Simulation summary

Within B3LYP-D4/C-PCM, the second transition state in the aqueous cleavage of the Si-F bond of Si(SiH3)3-F (a cluster model of silicon after a halogen's etch) by OH⁻ (no further explicit waters, etchant at 1 mol/L, associative path; at this point: Si-F breaks) is found to have a Si-F bond distance (bond to the leaving group) of 2.357 Å and an imaginary frequency (absolute value) of 125 cm^-1.